Simulation summary

optB88-vdW//rev-vdW-DF2 run on CCHCCHCHCC* dissociation into CHCCHCHCC* and C* on Ru(10-11) (remark: not checked against measurements) finished: reaction energy (each species adsorbed separately) = -0.55 eV
RPBE//rev-vdW-DF2 run on N2(ads) on CoSi2(110) with Co/Si termination (remark: the same calculation in rev-vdW-DF2 missed its lab check) finished: adsorption energy (negative if bound) = -0.30 eV, formation energy (against NH3(g) and H2(g)) = 1.31 eV
rev-vdW-DF2 run on Mo(cyclo[C(CHCH3)CHCHCHCHCH])(PhEt) adsorbed on Mo(110) precovered with 9.1 O per nm², 1.75 nm² cell, PhEt: ethylbenzene finished: shortest bond from adsorbate Mo to surface Mo = 2.65 Å, shortest bond from adsorbate C to surface Mo = 2.20 Å, shortest bond from adsorbate H to surface Mo = 2.02 Å, longest C-C bond length within the adsorbate = 1.53 Å, longest Mo-C bond length within the adsorbate = 2.43 Å, longest C-H bond length within the adsorbate = 1.17 Å
harmonic transition-state theory on r2SCAN+rVV10//rev-vdW-DF2 run on dissociation of SiCl3N(C(CH3)(NCH3))(CH3)* into SiCl2N(C(CH3)(NCH3))(CH3)* and Cl* on the Si-terminated (011) surface of MnP-type RhSi (axes b < a < c) (remark: the same calculation in rev-vdW-DF2 missed its lab check on barriers; a lower, chelated state may have been missed; the saddle is mainly another motion than the bond's breaking) finished: log10 of the forward rate constant in s⁻¹ (200 °C) = 6.9, log10 of the forward rate constant in s⁻¹ (300 °C) = 7.9, log10 of the forward rate constant in s⁻¹ (400 °C) = 8.5
ωB97X-D3(BJ) run on transition state of the gas-phase protolysis CoCp(CO)2 + CH3OH → Co(CH3O)(CO)2 + CpH, S = 1 pathway finished: magnitude of the imaginary frequency = 509 cm-1, total Hirshfeld charge on the first reactant's atoms = 0.20 e, net spin population on the first reactant's atoms = 1.94
r2SCAN+rVV10 run on clean (001)-oriented slab of monoclinic HfO2, etch step SF6(g) → 2 F (each on 2 Hf) + SF4 (on 1 O) (SF6 breaking its S-F bond), cell area 1.06 nm² (remark: not checked against measurements; the surface is metastable, as it has a lower form) finished: activation barrier (from the adsorbed state) = 1.09 eV, transition-state energy (relative to the separated reactants) = 0.64 eV, reverse barrier = 4.30 eV, overall barrier (largest rise from any state to a later one) = 1.09 eV
HSE06 run on interstitial O in amorphous InGaZnO4, at a site where it rests at charge 0 as a peroxide ion, with O bonded to Ga at 1.86 Å, Ga at 2.25 Å, and O bonded to Zn at 1.92 Å (remark: a learned potential made the glass; not checked against measurements, and a related check on crystals missed; the RPA puts such levels lower in energy; one site in one model; includes a lasting rearrangement of the glass) finished: transition level below conduction band (0/-2) = 1.27 eV
r2SCAN+rVV10 run on BPSG oxide with atomic ratios B/Si = 3/14 and P/Si = 2/14 (simulation cell Si28B6P4O75), reaction Si-O + H2O → Si-OH + H-O of one molecule with one Si-O bond, single typical site: bond length 1.64 Å, Si under attack with 4 O neighbors, departing O with 2 Si neighbors and a bond angle of 128° (remark: not checked against measurements; the glass is a bond-switching model) finished: energy of the molecule beside the bond before it reacts (relative to the free gas and the empty glass) = -0.52 eV
LDA run on wurtzite Al0.75Sc0.25N containing 16.7 at.% gallium relative to total cations, (0001) film with ε_xx = ε_yy = +1% in the film plane, one Al28Sc12Ga8N48 SQS supercell, all dipoles reversed together via the layered hexagonal structure (remark: the same calculation in r2SCAN+rVV10 missed its lab check; real films switch at far lower fields) finished: intrinsic coercive field from the path's steepest slope (forward) = 22.4 MV/cm, intrinsic coercive field from the path's steepest slope (backward) = 22.0 MV/cm
HSE06 run on β-silicon nitride, As(N), N sublattice position coordinated by 3 Si atoms, mean separation 1.74 Å, total spin magnetization 1 μB (charge state -1), 0 μB (charge state -2), metastable state of the -1 defect (remark: one charge is never the lowest (negative U); such barriers missed their lab check, and real ones can be far lower) finished: classical capture barrier from the configuration-coordinate curves (electron capture at charge -1) = 0.34 eV, Marcus capture barrier (electron capture at charge -1) = 0.47 eV, Marcus capture barrier (hole capture at charge -2) = 1.90 eV
r2SCAN+rVV10 run on α-cristobalite SiO2(101) with 4.9 single silanols per nm², gain peak (mostly the antisymmetric N-H stretch of NH2 bonded to Hf) in the infrared difference spectrum (after less before, reacting groups only, field normal to the surface, 20 cm-1 line width) of the step O-HfCl3* + NH3 → O-HfCl2(NH2)* + HCl (earlier: HfCl4 binds at O-H and loses Cl as HCl), 1.6 nm² cell (remark: such values missed their lab check in r2SCAN+rVV10; the product may have lower forms) finished: harmonic wavenumber = 3565 cm-1
r2SCAN + dilute-defect thermodynamics run on pentatungsten trisilicide in I4/mcm, W substituting for Si and paired with an Si self-interstitial, lowest-energy structure identified (remark: not checked against measurements) finished: effective (Arrhenius) formation energy at 300 °C (stoichiometric crystal) = 5.44 eV, effective (Arrhenius) formation energy at 300 °C (0.2 at.% excess Si) = 5.94 eV, effective (Arrhenius) formation energy at 300 °C (0.2 at.% excess W) = 5.25 eV
rev-vdW-DF2//r2SCAN+rVV10 run on HfCl4 adsorbed on hydroxylated monoclinic ZrO2(-111), with 2.3 terminal OH, 2.3 bridging OH and 2.3 H2O per nm², coverage 0.75 per nm², intact (remark: not checked against measurements; a bond of the surface opens) finished: adsorption energy (negative if bound) = -2.34 eV
r2SCAN+rVV10 on r2SCAN geometries run on isolated Ru atom dissolved in sp²-bonded a-BN, in charge state +1, mean value across supercells (remark: not checked against measurements; the glass is a bond-switching model; an electronic state is unsure; a saddle is unconfirmed) finished: barrier to migrate 10 Å from its lowest site = 2.04 eV
PBEsol (partly with r2SCAN force constants) + T-matrix and Boltzmann transport run on zinc-blende boron nitride, Si(B), defects of charge +1 at 1 × 10²⁰ cm⁻³, no scattering by free electrons or holes (remark: the same calculation in r2SCAN missed its lab check on dopants that give free carriers) finished: mean phonon-defect scattering rate from the mass change alone (3 THz) = 0.047 ns⁻¹, mean phonon-defect scattering rate from the mass change alone (4 THz) = 0.16 ns⁻¹, mean phonon-defect scattering rate from the mass change alone (6 THz) = 1.1 ns⁻¹, mean phonon-defect scattering rate from the mass change alone (8 THz) = 4.9 ns⁻¹, mean phonon-defect scattering rate from the mass change alone (12 THz) = 75 ns⁻¹, mean phonon-defect scattering rate from the mass change alone (16 THz) = 75 ns⁻¹
r2SCAN-D4//ωB97X-D3(BJ) run on the gas-phase dissociative ionization e⁻ + TeCl(OiPr) → TeCl⁺ + OiPr + 2 e⁻ (remark: not checked against measurements) finished: thermochemical threshold energy at 0 K = 10.95 eV